Simulation summary

heavily Nb-doped In₂O₃ (Ia-3) with 1.56% substitution on the In sublattice (4.8×10²⁰ cm⁻³), neutral dopant in a periodic supercell, site coordinated by 6 O, undoped r2SCAN lattice parameters, site symmetry 2, without SOC by TASK on r2SCAN geometries (remark: not checked against measurements; the Fermi level is uncertain) => Fermi energy measured from the bottom of the conduction band 1.087 eV
monoclinic hafnium(IV) oxide, titanium–tin complex (TiHf–SnHf), charge -1, spin 1/2, about C1 symmetry, nucleus: O with 3 Hf at 2.12 to 2.21 Å and 1 Ti at 2.19 Å, 2.19 Å from the atom with the most spin by r2SCAN on HSE06 geometries => oxygen-17 quadrupole coupling constant (QCC) -0.58 MHz, Voronoi spin population of the atom 0.014 electrons
amorphous InGaZnO₄ surface with 6.9 OH groups per nm², loss peak (mostly the O-H stretch of hydrogen-bonded OH bonded to two Zn) in the infrared difference spectrum (after less before, reacting groups only, field normal to the surface, 20 cm-1 line width) of the step O-H* + O-AlCl2* → (O)2AlCl* + HCl (earlier: AlCl3 monomer binds at O-H and loses Cl as HCl), 1.2 nm² per periodic cell by r2SCAN+rVV10 (remark: not checked against measurements; one small patch, and a learned potential made the glass; other bonds also changed, which the equation doesn't show; the product may have lower forms) => infrared (IR) absorption intensity lost per simulation cell, as for one line of the same height 9.2 km/mol
cubic ruthenium monosilicide (space group No. 221), vacancy-assisted molybdenum migration, on the Si sublattice, in a pair with one Si vacancy by r2SCAN meta-GGA => QTAIM (Bader) net atomic charge of Mo at the saddle point 0.08 e, local magnetic moment on Mo in the transition state 0.04 Bohr magnetons, transition-state relaxation volume 8.3 Å3, shortest Mo-Si interatomic distance at the saddle point 2.27 angstrom, shortest Mo-Ru interatomic distance at the saddle point 2.44 angstrom
a-Al₂O₃/bixbyite In₂O₃(001), O atom (bonded to 3 Al at 1.78 to 2.06 Å; 2.2 Å from the defect's centre; 5.4 Å into the amorphous Al2O3 from the other interface) at interstitial H (charge +1; 4.2 Å into the amorphous Al2O3 from the interface) in a stack by PBEsol ΔSCF on HSE06 geometries (remark: atoms' shifts narrowly missed their lab check; one small model of the interface; includes a wider rearrangement of the stack; includes this model's interface dipole) => core-level O 1s binding-energy shift (relative to the mean line inside the bixbyite In2O3 without the defect) 1.43 eV, initial-state part of the O 1s shift (relative to the mean line inside the bixbyite In2O3 without the defect) 0.12 eV, final-state (screening) part of the O 1s shift (relative to the mean line inside the bixbyite In2O3 without the defect) 1.31 eV
gaseous SbI, name: antimony monoiodide by binary-encounter-Bethe (BEB) theory on Hartree-Fock orbitals with an ωB97M-V threshold (remark: this method missed its lab check) => maximum total electron-impact ionization cross section 10.7 Å²
amorphous SiO₂ with a surface OH concentration of 4.1 per nm², reaction O-H* + O-Cu(acac)* → (O)2Cu* + Hacac (later ligand exchange; following O-H* + Cu(acac)2 → O-Cu(acac)* + Hacac; the grafted Cu is bonded to one O and one OH of the surface), in-plane supercell area 1.45 nm² by r2SCAN+rVV10 (remark: one patch of a glass that a learned potential made) => ΔZPE‡ -0.09 eV
tetragonal ruthenia (space group No. 136), carbon at an interstitial site (Cᵢ), alternative low-energy C site with 3 O neighbours, off-lattice Ru relaxation, 1.12 Å from the closest ideal Ru position by r2SCAN meta-GGA (remark: run without spin, though r2SCAN would give the crystal moments; rough, from a coarse k-mesh) => V_rel 5.8 Å3
Si(100)-(2×1), with one H on each dimer atom, reaction Si-H* + Ge2H6 → Si-GeH3* + GeH4 (ligand exchange on a hydrogen-ended surface; GeH3 = germyl), 1.18 nm² cell by r2SCAN+rVV10 => d(Ge–Si) of the new bond in the product 2.83 angstrom
tetragonal vanadium trialuminide (space group No. 139), vacancy-mediated V self-diffusion jump, TiAl3-type (D0_22), jump distance 3.75 Å, fractional displacement (-1, 0, 0) by r2SCAN + a wind-force scattering model (remark: this method missed its lab check; the scattering model may not suit this case; may be far off, as the crystal has few carriers; rough, as the atom's moment jumps along the path; the functionals differ widely; not relaxed in its magnetic state; the calculated sign isn't robust; its sign is often wrong in transition metals) => K (= Z*w·ρ, j ∥ jump direction, negative along the electron flow) -109 micro-ohm cm
clean strained-Ge (001) surface (2×1, −3.0% in-plane strain), neutral Te atom on Ge's site, in-plane supercell area 1.20 nm² by r2SCAN+rVV10 (remark: this method missed its lab check; its electronic state is in doubt; may include the trapping of the dopant's carrier) => E_seg(9→3), inter-row site, negative = favourable -1.13 eV
polar orthorhombic (Pca21) HfO2 with Y on 12.5% of the cation sites and compensating vacancies on 3.12% of the O sites, (001) film at +2% biaxial strain, one quasi-random Hf28Y4O62 cell, lowest unconstrained path found for polarization reversal in 32 formula units by GGA-PBEsol (remark: not checked against measurements) => transition-state energy for polarization switching, relative to the initial polar state 34.1 meV per formula unit
GaN(101̄0) clean surface, reaction B(C2H5)3(g) → B(C2H5)2* + C2H5* (dissociative adsorption; B(C2H5)2 goes to the N atom and C2H5 to the Ga atom) at two top atoms that face each other across a trough (bare Ga and bare N), in-plane supercell area 1.32 nm² by transition-state theory on ωB97M-V//r2SCAN+rVV10 (remark: r2SCAN+rVV10 missed its lab check on barriers) => log10 k (s⁻¹) for barrier crossing from the adsorbed state, 700 °C 10.6, log10 k (s⁻¹) for barrier crossing from the adsorbed state, 900 °C 11.1, log10 k (s⁻¹) for barrier crossing from the adsorbed state, 1100 °C 11.4
cubic molybdenum (space group No. 229), Sn randomly substituted for Mo, c = 12.0/100 per lattice site by GGA-PBEsol => shortest Sn–Sn distance 2.83 angstrom, smallest separation between any tin atom and its nearest molybdenum neighbour 2.68 angstrom, shortest Mo–Mo distance 2.54 angstrom
cubic SrTiO₃ (Pm-3m) with Nb/(Nb+Ti) = 3.7% (6.2×10²⁰ cm⁻³), periodic dopants in charge state q = 0, undoped lattice parameters from r2SCAN, w/o SOC by LAK on r2SCAN geometries (remark: not checked against measurements; forms that distort the whole host were lower) => folding-corrected band slope dE/dk at the Fermi surface relative to the undoped band's 1.02, spectral weight of the unfolded band at the Fermi surface 94 %, Nb-projected weight of the band at EF 4.2 %, fraction of the band on the replaced host atom prior to doping, at the Fermi surface 3.6 %
reaction SiH* → H* + Si* on Si-terminated Mo3Si(110) precovered with 8.9 C per nm², slab cell with a surface area of 1.35 nm² by rev-vdW-DF2 (remark: the barrier may be far too high, as the path may not begin at the reactant's lowest pose; the surface itself rearranges; the layer rearranges into a higher form than its reference, and a lower one may exist; may include a further rebuilding of the surface) => d(Si–H) at the transition state for the bond being cleaved 2.17 angstrom, transition-state imaginary-mode wavenumber with immobile slab atoms, sign dropped 214 cm-1, net charge on the adsorbate at the saddle point (Bader partitioning) -0.20 e, zero-point energy correction to the forward activation energy -0.06 eV